Calculations on the gas-phase reaction YF3 → YF2 + F with ωB97M-V//PBE0-D3(BJ) (remark: not checked against measurements) yield a bond dissociation enthalpy at 298 K of 652.4 kJ/mol, a Gibbs energy of reaction at 298 K and 1 bar of 612 kJ/mol, a Gibbs energy of reaction at 500 K and 1 bar of 584 kJ/mol and a Gibbs energy of reaction at 700 K and 1 bar of 555 kJ/mol.
Calculations on the gas-phase reaction TiCp2Et2 → TiCp2Et + Et with PBE0-D3(BJ) yield a bond dissociation enthalpy at 298 K of 146.3 kJ/mol and a reaction entropy at 298 K and 1 bar of 221 J/(mol K).
With r2SCAN-D4//PBE0-D3(BJ), we obtain for the gas-phase reaction Ta(NEt)(NEtMe)3 → Ta(NEt)(NEtMe)2 + NEtMe (remark: not checked against measurements) a bond dissociation enthalpy at 298 K of 354.0 kJ/mol.
Calculations on the gas-phase reaction CoCp(C2H4)2 → CoCp(C2H4) + C2H4 with ωB97M-V//PBE0-D3(BJ) (remark: this method missed its lab check; unsure, as CCSD(T) disagrees) yield a bond dissociation enthalpy at 298 K of 45.0 kJ/mol, a Gibbs energy of reaction at 298 K and 1 bar of -10 kJ/mol, a Gibbs energy of reaction at 500 K and 1 bar of -47 kJ/mol and a Gibbs energy of reaction at 700 K and 1 bar of -82 kJ/mol.
Calculations on the gas-phase reaction BBr3(NCMe) → BBr3 + MeCN (NCMe: acetonitrile) with PBE0-D3(BJ) (remark: this method missed its lab check) yield a bond dissociation enthalpy at 298 K of 54.3 kJ/mol and a reaction entropy at 298 K and 1 bar of 152 J/(mol K).
With r2SCAN-D4//PBE0-D3(BJ), we obtain for the gas-phase reaction InCpMe2 → InMe2 + Cp (remark: not checked against measurements) a bond dissociation enthalpy at 298 K of 240.9 kJ/mol.
With ωB97M(2)//PBE0-D3(BJ), we obtain for the gas-phase reaction W(NMe2)5 → W(NMe2)4 + NMe2 (remark: not checked against measurements) a bond dissociation enthalpy at 298 K of 206.2 kJ/mol.
Calculations on the gas-phase reaction GaH2(OEt) → GaH2 + OEt with r2SCAN-D4//PBE0-D3(BJ) (remark: not checked against measurements) yield a bond dissociation enthalpy at 298 K of 370.9 kJ/mol.
With PBE0-D3(BJ), we obtain for the gas-phase reaction TeEtCl → TeCl + Et (remark: spin-orbit coupling is treated only roughly) a bond dissociation enthalpy at 298 K of 210.2 kJ/mol and a reaction entropy at 298 K and 1 bar of 162 J/(mol K).
Calculations on the gas-phase reaction TiCl3(NMe2) → TiCl3 + NMe2 with ωB97M-V//PBE0-D3(BJ) (remark: not checked against measurements; unsure, as CCSD(T) disagrees) yield a bond dissociation enthalpy at 298 K of 280.7 kJ/mol, a Gibbs energy of reaction at 298 K and 1 bar of 227 kJ/mol, a Gibbs energy of reaction at 500 K and 1 bar of 191 kJ/mol and a Gibbs energy of reaction at 700 K and 1 bar of 155 kJ/mol.
Calculations on the gas-phase reaction BMe(NH2)2 → B(NH2)2 + Me with r2SCAN-D4//PBE0-D3(BJ) (remark: not checked against measurements) yield a bond dissociation enthalpy at 298 K of 403.6 kJ/mol.
Calculations on the gas-phase reaction HfMe2 → HfMe + Me with ωB97M(2)//PBE0-D3(BJ) (remark: not checked against measurements; spin-orbit coupling is treated only roughly) yield a bond dissociation enthalpy at 298 K of 304.9 kJ/mol.